Calculated properties

With rev-vdW-DF2, we obtain for an ordered monolayer of the phosphonic acid C6H6F9O3P (R-PO(OH)2 → RPO3H* + H*, R = 1H,1H,2H,2H-perfluorohexyl, H* on a surface anion) on bare m-HfO$_2$(-111) surface (remark: not checked against measurements; a small difference, which magnifies errors; at one density or more, protons moved, so the layer isn't quite the equation's product) a ΔE per added molecule (2.29 → 3.44 molecules/nm², ΔE < 0 favorable) of -2.6 eV. Calculations on an ordered monolayer of the thiol C12H26S (R-SH → RS* + ½ H2, R = dodecyl) on clean Cu(100) with optB88-vdW on rev-vdW-DF2 geometries (remark: not checked against measurements; without the metal adatoms that real thiolates bind; a small difference, which magnifies errors) yield a ΔE per added molecule (3.94 → 4.51 molecules/nm², ΔE < 0 favorable) of -2.3 eV and a ΔE per added molecule (4.51 → 5.26 molecules/nm², ΔE < 0 favorable) of -2.7 eV.